Formula  Case  Method  Remark  Result
V_O–N pair near the monoclinic HfO₂(001)/amorphous SiO₂ heterointerface  0.6 Å from interface 1 on the amorphous SiO₂ side  HISS  one site in one model; includes a wider rearrangement of the stack; its depth differs with its charge; the same calculation in HSE06 missed its lab check  Fermi level above the monoclinic HfO₂ VBM at which charge states +3 and +2 have equal formation energy 1.66 eV
am-HfO₂ with a surface OH concentration of 6.7 per nm²  surface Hf atom (bonded to 6 O, and to N of the adsorbate; 3.0 Å below the adsorbate-free surface's top heavy atom) beside the adsorbed product of the step O-H* + ZrCp(NMe2)3 → O-Zr(C5H5)(NMe2)2* + HNMe2, surface concentration Γ = 0.84 nm⁻²  HSE06 ΔSCF on r2SCAN+rVV10 geometries  its lab check passed, but had no case like this; one small patch, and a learned potential made the glass; the product may have lower forms; less sure for a transition metal in a compound  ΔEB(Hf 4f7/2) relative to the substrate line 0.42 eV
α-cristobalite SiO₂(101) slab bearing 4.9 single silanols (≡Si-OH) per square nanometer of surface  band of the O-H stretch of OH bonded to Si (one mode per cell) at the reacting site before the step O-SiMe3* + GaMe3 → O-GaMe2* + SiMe4 (earlier: SiMe3(NMe2) binds at O-H and loses NMe2 as HNMe2), supercell cross-section 1.6 nm²  r2SCAN+rVV10  such values missed their lab check in r2SCAN+rVV10  harmonic wavenumber 3783 cm⁻¹; Morse-corrected vibrational frequency 3594 cm⁻¹; harmonic frequency with H replaced by D 2755 cm⁻¹
adatom of H on free-standing monolayer WSe2 (2H) under 2% biaxial compression  -  rev-vdW-DF2  -  thermodynamically stable charge state with the Fermi level at mid-gap 0.00 e
single O vacancy in the near-interface region of an amorphous SiO₂/(2̄01)-oriented β-Ga₂O₃ structure  3.0 Å from interface 1 in a-SiO₂, coordinated by 2 Si  TASK  one site in one model; a metastable level in HSE06; the same calculation in HSE06 missed its lab check  (+1/0) charge transition level above the VBM of β-Ga₂O₃ 0.94 eV
am-InGaZnO₄ with a surface OH concentration of 6.9 per nm²  surface O atom (bonded to H and In, and to Ga of the adsorbate; donating an H bond to O; 2.0 Å below the adsorbate-free surface's top heavy atom) beside the adsorbed product of the step O-H* + O-GaEt2* → (O)2GaEt* + C2H6 (earlier: GaEt3 binds at O-H and loses Et as C2H6), surface concentration Γ = 0.86 nm⁻²  r2SCAN on r2SCAN+rVV10 geometries  one small patch, and a learned potential made the glass; the surface is metastable, as it has a lower form; the product may have lower forms  ground-state partial charge on O from Bader analysis -1.36 e; final-state Bader charge of O, including the core-hole charge -0.90 e
reaction Co(tmeda)Cl2* → Co(tmeda)Cl* + Cl* on Co(0001)  tmeda: tetramethylethylenediamine  harmonic transition-state theory on rev-vdW-DF2  this method missed its lab check on barriers; the path may not begin at the reactant's pose; it probably has a faster way to split; no saddle was found on the path; further bonds break past the saddle  base-10 logarithm of the reactive sticking coefficient at 300 °C 0.0
a-InGaZnO (In:Ga:Zn = 1:1:2)  In atom (with a share of the trapped electrons; neighbours O at 2.14, 2.20 and 2.21 Å; nearest metal Zn at 2.57 Å; 1.72 Å from the defect) at an O vacancy holding one H (charge -1; as H on metal; the missing O was bonded to 1 In, 1 Ga and 2 Zn; nearest metals In at 1.7 Å, Zn at 2.1 Å, Zn at 2.2 Å, Ga at 2.6 Å and Ga at 3.5 Å)  DFT-r2SCAN  not checked against measurements; a learned potential made the glass; metals trap two of the electrons, and in HSE06 such forms are almost never as stable as charge +1; without the cell's charged background, about 0.2 eV higher per unit of positive charge; with the core hole its sign may differ  ΔEB(In 1s, initial state) with respect to the pristine-film In average 0.31 eV; In 1s binding energy shift in the initial-state approximation, relative to the same atom without the defect -0.16 eV